LAK on r2SCAN geometries gives an O atom (bonded to 1 In and 2 Ga; 3.31 Å from the defect) at interstitial H (charge -1; as a hydroxyl; nearest metals In at 2.3 Å, Ga at 2.5 Å, Ga at 2.6 Å, Ga at 2.7 Å and Zn at 3.0 Å) in amorphous In-Ga-Zn oxide (In:Ga:Zn = 2:3:1) (remark: such values missed their lab check; a learned potential made the glass; metals trap two of the electrons, and in HSE06 such forms are almost never as stable as charge +1; includes a lasting rearrangement of the glass) a NQCC C_Q for ¹⁷O of 5.44 MHz.

HSE06 gives the Mg_Hf–Ta_Hf pair in hafnium zirconium oxide HfZrO4 [Pc] (polar orthorhombic phase, Hf and Zr in alternate (001) planes, charge 0, spin 1/2, about C1 symmetry, nucleus: Hf with 7 O at 2.02 to 2.27 Å, 2.27 Å from the atom with the most spin) a spin-up minus spin-down electron count in the atom's Voronoi cell of -0.011 electrons, a p-orbital spin population in the atom's PAW sphere of -0.001 electrons and an atomic d spin population ρd (PAW sphere) of -0.011 electrons.

r2SCAN+rVV10 on rev-vdW-DF2 geometries gives an ordered monolayer of the thiol C11H22S (R-SH → RS* + ½ H2, R = undec-10-enyl) on bare Co(0001) (5.44 molecules per nm², 2 per cell) (remark: not checked against measurements) a SAM formation energy per molecule vs the unfunctionalized surface and gas-phase precursor (negative if exothermic) of -2.52 eV and a bare-substrate work function of 5.12 eV.

r2SCAN+rVV10 gives the etch step (*N)2SiF2 + HCl(g) + NH3(g) → (*N)SiClF2 + *NH + NH3(g) (HCl breaking the Si-N back bond, with NH3 as the proton's relay; once the site has reacted with 1 HF; the site also has a dative bond to *NH2) on β-Si3N4(0001) with 6.0 NH2 and 6.0 NH per nm² (1.50 nm² cell) (remark: other bonds change too) a highest occupied energy level of the slab relative to vacuum after the reaction step and removal of any gaseous product of -4.76 eV, a bottom of the slab's unoccupied states relative to vacuum at the end of the step, with any evolved gas removed of -0.88 eV and an outward surface dipole change per cell from before to after the step, with any gas-phase product removed of -0.14 e Å.

rev-vdW-DF2 predicts that SiH3 adsorbed on Si-terminated IrSi(011) (axes b < a < c) precovered with 8.9 Cl per nm² (1.57 nm² cell) has a Bader charge on the adsorbate (net) of 0.74 e, a Δφ on adsorption of -0.10 eV and a highest harmonic vibrational frequency of the adsorbate of 2202 cm⁻¹.

transition-state theory on r2SCAN+rVV10 gives one Ni adatom at the A step of Ag(111), the step with a square microfacet (remark: this method missed its lab check on barriers; functionals disagree on its spin) an adatom jump rate per path on the terrace at 25 °C of 9.9e+10 s⁻¹.

rev-vdW-DF2 gives the band of the bend of OH bonded to Si (mixed with the Si-O stretch of OH bonded to Si; motion of the slab's own bonds; one mode per cell) at the reacting site before the step O-SiMe3* + SiH2Cl2 → O-SiH2Cl* + SiMe3Cl (earlier: SiMe3(NMe2) binds at O-H and loses NMe2 as HNMe2) on hydroxylated (101) face of α-cristobalite SiO2 with 4.9 OH nm⁻² present as single silanols (1.6 nm² per periodic cell) (remark: not checked against measurements) an infrared intensity per cell for polarization perpendicular to the surface of 4.7 km/mol.

r2SCAN + Landauer transport gives the tantalum-containing Σ = 7 (321)[-111] symmetrical tilt boundary in face-centred cubic Ir (on Ir sites, solute coverage 3.62 atoms/nm²) (remark: this method missed its lab check on pure metals' clean boundaries; may not be converged) a segregation-induced change in GB specific resistance of 0.107 fΩ m², an area-specific resistance of 0.862 fΩ m², a mean electron reflection probability of 63.4 % and a Landauer G/A of 0.7349 ×10¹⁵ S/m².